r²SCAN+rVV10 run on O2 adsorbed on TiN(111) terminated by a complete O layer on the sites of the next N layer, molecularly adsorbed at 1.08 per nm² (remark: an idealized termination; at best metastable, as a reacted form is lower in r2SCAN+rVV10; a bond of the surface opens) finished: shortest bond length between an O atom of the adsorbate and an Ti atom of the surface = 1.79 Å, largest change in d(O–O) from the free to the adsorbed molecule = 0.243 Å
r²SCAN+rVV10 run on BuOH adsorbed on hydroxylated anatase TiO2(001), with 4.7 terminal OH per nm², molecularly adsorbed at 0.78 per nm² (remark: the real surface's reconstruction is left out) finished: shortest bond length between an O atom of the adsorbate and an Ti atom of the surface = 2.16 Å, largest C-O bond length change upon adsorption = 0.027 Å, largest C-H bond length change upon adsorption = -0.012 Å
vdW-DF2 run on H2O adsorbed on the clean Ti(0001) surface, molecularly adsorbed at 0.84 per nm² (remark: at best metastable, as a reacted form is lower in r2SCAN+rVV10) finished: shortest bond length between an O atom of the adsorbate and an Ti atom of the surface = 2.21 Å
optB88-vdW run on Si(OEt)4 adsorbed on bare C54-TiSi2(001), molecularly adsorbed at 0.64 per nm² (remark: the thin slab distorts; the surface is metastable, as it has a lower form) finished: shortest bond length between an O atom of the adsorbate and an Ti atom of the surface = 2.02 Å
rev-vdW-DF2 run on CH3O adsorbed on Si/Ti-terminated Ti5Si3(0001) (remark: the program warned about an electronic state) finished: closest O(ads)–Ti(surf) contact = 2.10 Å, r(C–H) within the adsorbate = 1.10 Å, r(C–O) within the adsorbate = 1.44 Å